ωB97X-D3(BJ) predicts that gaseous SnMeBr3⁺ (doublet, cation of: tribromo(methyl)tin) has a maximum Br-Sn-C angle of 125 deg.